DFT results

- non-crystalline In-Ga oxide of metal composition In:Ga = 3:1, O atom (neighbours In at 2.06 Å (which has 5 O), In at 2.09 Å (4 O), In at 2.14 Å (6 O); 3.53 Å from the defect) at an O vacancy (charge +2; the missing O was bonded to 3 In; nearest metals In at 2.5 Å, In at 2.6 Å, In at 2.9 Å, Ga at 3.1 Å and In at 3.2 Å): HSE06 on r²SCAN geometries (remark: such values missed their lab check; a learned potential made the glass; includes a lasting rearrangement of the glass) ¹⁷O NMR quadrupolar coupling parameter C_Q 5.57 MHz, asymmetry parameter η of the electric field gradient tensor 0.44
- Ru diffusion along the Σ5 (310)[001] symmetric tilt grain boundary in fcc Rh: RPBE (remark: the same calculation in r2SCAN missed its lab check; may depend on the cell's width) diffusion barrier of the Ru interstitial or interstitialcy along [13̄0] 0.48 eV
- diamond cubic Si [Fd-3m], Cd on Si's site, net spin 1 μB at charge -1 and 0 μB at charge -2: HSE06 mass-weighted structural difference ΔQ = (Σ mi ΔR_i²)^½ between charge states -1 and -2 1.48 amu^½ Å, largest shift in atomic position between the relaxed -1 and -2 charge states 0.08 Å
- amorphous SiO₂ with 1.4 free OH per nm², reaction Si(hfac)3* + Hhfac(g) → Si(hfac)4* + H* (on O) at a top Si atom (originally bonded to 4 O), surface unit cell of 1.45 nm²: ωB97M-V//r²SCAN+rVV10 (remark: not checked against measurements; a state is an ion pair, not a neutral adsorbed molecule; a state may be metastable; another Si also takes a fifth neighbour, which the equation doesn't show; crowded by its periodic images; one patch of a glass that a learned potential made; the site is in a strained three-membered ring; the surface is metastable, as it has a lower form) reaction energy of the ligand uptake step -0.04 eV
- HfSiO4 [I41/amd], La on Hf's site next to a vacancy of O, charge -2, spin 1/2, about Cs symmetry, nucleus: O with 1 Si at 1.72 Å and 2 Hf at 2.07 to 2.19 Å, 4.34 Å from the atom with the most spin, mean of 2 alike: PBEsol on HSE06 geometries isotropic hyperfine parameter a for ¹⁷O -21.7 MHz, ¹⁷O anisotropic HFCC A_aniso (A∥ = A_iso + 2A_aniso) -2.04 MHz, oxygen-17 quadrupole coupling constant (QCC) 2.22 MHz, net unpaired spin inside the atomic Voronoi polyhedron 0.018 electrons
- one Se atom on free-standing monolayer h-BN, single B vacancy with 3 rim atoms replaced by O, in the landing configuration: r²SCAN+rVV10 distance from the centre plane of the sheet 2.14 Å, Bader charge q on the Se atom -0.19 e, magnetic moment of Se inside the projector-augmented-wave sphere 0.00 Bohr magnetons, distance d(Se–N) from the guest Se to the sheet's closest N 2.04 Å, displacement of the most displaced sheet atom 0.28 Å, total m_spin 0.00 Bohr magnetons
- unfunctionalized AlN(101̄0), ordered monolayer of the amine C4H11N (R-NH2 → RNH2*, R = butyl), molecules packed at 3.24 per nm², 1 to a cell: optB88-vdW on rev-vdW-DF2 geometries (remark: not checked against measurements; protons moved, so the layer isn't quite the equation's product) ΔE_rxn per molecule (vs uncoated surface + gas, negative if favourable) -2.96 eV
- Pd/H/Ge(100)-(2×1) (single Pd adatom, one H per dimer atom): HSE06+D3(BJ)//r²SCAN+rVV10 (remark: the same calculation in r2SCAN+rVV10 missed its lab check on metal adatoms; the adatom is metastable, as it's lower once it enters or rearranges the surface) Ead, free-atom reference (negative for exothermic adsorption) -2.985 eV
- 4H-SiC, Ti-N pair (Ti(Si)–N(C)), 4H polytype, charge 0, spin 1/2, on the hexagonal site of C and the quasi-cubic site of Si, about Cs symmetry, nucleus: Si with 4 C at 1.85 to 1.91 Å, 3.22 Å from the atom with the most spin, mean of 2 alike: DD-PBE0 on HSE06 geometries (remark: the isotropic part lacks core polarization) Si-29 contact hyperfine constant -11.9 MHz, ²⁹Si anisotropic HFCC A_aniso (A∥ = A_iso + 2A_aniso) -0.64 MHz
- the aqueous oxidation of the Ge-Ge bond of Ge(OH)F2-GeH3 (a cluster model of germanium) by H2O2, 3 further explicit waters, etchant at 1 mol/L, a second alternative to the lowest path found, multistep oxidation: r²SCAN-D4/SMD//B3LYP-D4 (remark: this method missed its lab check; ωB97M-V's barriers for Ge and SiGe are far above those from measured etch rates) overall free-energy barrier ΔG‡ (25 °C, largest climb from the reactants or any earlier minimum) 62.9 kJ/mol
- bilayer of GaSe-type Ga2SSe (S-Ga-Ga-Se from the bottom) on H-MoTe2 in AbA BccB stacking, stacking notation starts at the bottom, capitals mark anions, common in-plane lattice imposed on the layers: HSE06-D3(BJ) on r²SCAN+rVV10 geometries (remark: not checked against measurements) dipole potential step (upper vacuum relative to lower vacuum) 222.2 mV
- a Si dangling bond (backed by three O) near the interface of SiO2 on Si(001) (model 2), 2.6 Å into the amorphous SiO2 from interface 1, total charge 0, reaction: Si• + H2O → Si-OH + H: HSE06 (remark: one path at one site in one model; the bonds that change differ from those named; not checked against measurements) saddle-point energy relative to the neutral dangling bond and H₂O at infinite separation 0.54 eV
- non-crystalline In-Zn oxide of metal composition In:Zn = 1:1, O atom (bonded to 2 In and 2 Zn; 3.41 Å from the defect) at an O vacancy with one H 2.2 Å away (charge -1; as H on metal; the missing O was bonded to 2 In and 1 Zn; the metals nearest to the vacant site are Zn at 1.7 Å, In at 1.7 Å, In at 1.9 Å, Zn at 3.1 Å and Zn at 3.5 Å): r2SCAN (remark: not checked against measurements; a learned potential made the glass; it may ionize in a larger cell; metals trap two of the electrons, and in HSE06 such forms are almost never as stable as charge +1; without the cell's charged background, about 0.2 eV higher per unit of positive charge; with the core hole its sign may differ) O 1s binding energy shift in the initial-state approximation, relative to the O mean in the pristine film -0.33 eV, defect-induced initial-state shift in the O 1s binding energy of the same atom -0.18 eV
- bare (110)-oriented molybdenum surface, C atom (in C10H9Ni; bonded to H and 2 C, and to 2 Mo of the surface) of reacted NiCp2 (split into C10H9Ni (on Mo) and H (on Mo)), coverage = 0.89/nm2: PBEsol ΔSCF on r²SCAN+rVV10 geometries (remark: its lab check passed, but had no case like this; other products may be lower) EB(C 1s) (EF = 0, calibrated to one experimental line) 284.13 eV
- B4 ZnO, Pd on the Zn site, charge +2, spin 1, about C3v symmetry, nucleus: Zn with 4 O at 1.94 to 2.01 Å, 3.37 Å from the atom with the most spin, mean of 6 alike: HSE06 CQ(⁶⁷Zn) 16.9 MHz, ηQ 0.10, net unpaired spin inside the atomic Voronoi polyhedron 0.008 electrons, s-orbital spin population in the atom's PAW sphere -0.002 electrons, p-orbital spin population in the atom's PAW sphere 0.001 electrons, d-orbital spin population in the atom's PAW sphere 0.010 electrons
- B at the coincidence interface of Cu(111) with N-terminated WC-type TaN(0001), one solute atom per 0.66 nm², matched at 4:3 surface cells, rotated by 30°, TaN strained by -0.6% and -0.6%: PBEsol (remark: not checked against measurements; an idealized interface, with no sites tried inside the TaN) segregation energy from interstitial solution in bulk copper to the energetically most favourable site (negative if bound) -1.54 eV
- InGaZnO₄ in a low-density amorphous state at 4.75 g/cm³, nearest metal to an H on metal at an O vacancy holding one H (charge -1; with two electrons trapped on metals): r2SCAN (remark: such values missed their lab check; a learned potential made the glass; some sites may ionize in a larger cell; most sites are probably less stable than at charge +1) mean abs(C_Q) of ⁶⁷Zn for 5 sites with Zn as that atom 31.5 MHz, min abs(C_Q) of ⁶⁷Zn over 5 sites where the atom is Zn 18.3 MHz, largest absolute ⁶⁷Zn NQCC (C_Q) of 5 sites with Zn in that position 51.8 MHz, 1σ dispersion in the magnitude of C_Q (e²qQ/h) for ⁶⁷Zn over 5 zinc sites 13.3 MHz
- monoclinic ZrO₂, Pb on the Zr site, charge -1, spin 1/2, about C1 symmetry, nucleus: Pb with 7 O at 2.17 to 2.48 Å, part of the defect and with the most spin: r²SCAN on HSE06 geometries (remark: this charge is never the stable one; the isotropic part lacks core polarization) isotropic ²⁰⁷Pb hyperfine coupling a 41362 MHz, anisotropic ²⁰⁷Pb hyperfine constant b (A∥ = a + 2b) 21.8 MHz
- m-HfO₂, N-Ca pair (N(O)–Ca(Hf)), charge -2, spin 1/2, on the O site with 4 Hf at a mean 2.20 Å, about C1 symmetry, nucleus: O with 3 Hf at 2.04 to 2.17 Å, 2.77 Å from the atom with the most spin: HSE06 ¹⁷O principal hyperfine coupling constant (smallest in magnitude) -3.80 MHz, intermediate-magnitude principal value of the ¹⁷O hyperfine tensor -3.96 MHz, ¹⁷O HFC principal value Aii (greatest in magnitude) -20.6 MHz, core correction A1c to the ¹⁷O Fermi-contact hyperfine coupling 4.43 MHz
- the gas-phase oxidative addition Pt(CH3)2(CO)2 + HBr → PtH(CH3)2Br(CO)2: ωB97X-D3(BJ) atomic charge of Pt in the first reactant from Hirshfeld population analysis 0.27 e, internuclear distance of the reacting Br–H bond in the second reactant 1.42 Å, Mayer bond order of the reacting Br-H bond in the second reactant 0.99, Hirshfeld charge on Br in the second reactant -0.10 e
- Ru(0001), with a quarter layer of O in hcp hollows (2×2), Cl atom (in CH3ClSi; bonded to Si, and to Ru of the surface) of reacted SiMeCl3 (split into CH3ClSi (on O and Ru) and 2 × Cl (on Ru)), coverage 0.99 per nm²: r²SCAN on r²SCAN+rVV10 geometries (remark: other products may be lower) initial-state Bader charge of Cl (no core hole) -0.66 e, final-state Bader charge of Cl, including the core-hole charge -0.06 e, adsorbate Bader electron gain in the core-hole state (overstates charge transfer) 0.66
- non-crystalline In-Zn oxide of metal composition In:Zn = 5:1, O atom (bonded to 1 In and 3 Zn; 2.78 Å from the defect) at interstitial H (charge +1; as a hydroxyl; nearest metals In at 2.7 Å, Zn at 2.7 Å, In at 2.8 Å, In at 2.9 Å and In at 3.2 Å): r2SCAN (remark: not checked against measurements; a learned potential made the glass; includes a lasting rearrangement of the glass; without the cell's charged background, about 0.2 eV higher per unit of positive charge; with the core hole its sign may differ) O 1s binding energy shift in the initial-state approximation, relative to the O mean in the pristine film -0.25 eV, defect-induced initial-state shift in the O 1s binding energy of the same atom -0.34 eV
- net deposition reaction 5Ti(CH₃)Cl₃(g) + 7Si₃H₈(g) = Ti₅Si₃(s) + 3SiH₃CH₃(g) + 15SiH₃Cl(g) + 2CH₄(g): RPBE//rev-vdW-DF2 (remark: this method missed its lab check, putting depositions too far uphill) electronic energy of reaction -2.61 eV, thermodynamic driving force as ΔG of reaction at 200 °C, each gas at 1 bar -5.79 eV, thermodynamic driving force as ΔG of reaction at 300 °C, each gas at 1 bar -6.45 eV, thermodynamic driving force as ΔG of reaction at 400 °C, each gas at 1 bar -7.09 eV
- amorphous In-Ga-Zn oxide (In:Ga:Zn = 5:1:6), In atom (bonded to 5 O; 2.16 Å from the defect) at an O vacancy with one H 2.5 Å away (charge -1; as H on metal; the missing O was bonded to 3 In; the metals nearest to the vacant site are In at 1.9 Å, In at 2.2 Å, In at 2.4 Å, In at 2.5 Å and Ga at 3.6 Å): HSE06 on r²SCAN geometries (remark: such values missed their lab check, which had only other elements; a learned potential made the glass; it may ionize in a larger cell; metals trap two of the electrons, and in HSE06 such forms are almost never as stable as charge +1; includes a lasting rearrangement of the glass) ¹¹⁵In nuclear quadrupole coupling constant (C_Q) -215 MHz